| Formula | Symmetry | Functional | Computed energy band gap [eV] |
|---|---|---|---|
| cubic KLi2Sb | Fm-3m | r2SCAN | 1.9 |
| monoclinic TlLu5Se8 | C2/m | HSE06 | 2.4 |
| cubic CaCO3 | P2_13 | HSE06 | 7.0 |
| orthorhombic PbIn2S4 | Pnma | r²SCAN+rVV10 | 1.7 |
| hexagonal antiperovskite Ba3SbN | - | HSE06 | 1.4 |
| Os3Ir2Be3B | Amm2 | r2SCAN | 0.0 |
| NaMoReO6 | P4/nmm | PBE | 0.0 |
| Mg3B2N4 | Ibam | DD-r²SCANH | 5.3 |